First-principles data

gas-phase reaction of Sb(N(CH3)2)3 with NH2 to form Sb(CH3NCH2)(N(CH3)2)2 and NH3; ωB97X-D3(BJ); Hirshfeld partial charge on the Sb atom of the first product 0.47 e; length of the new nitrogen–hydrogen bond in the second reaction product 1.01 Å; Mayer's bond order for the new nitrogen-hydrogen bond in the second-listed product 1.00; N Hirshfeld charge (product 2) -0.33 e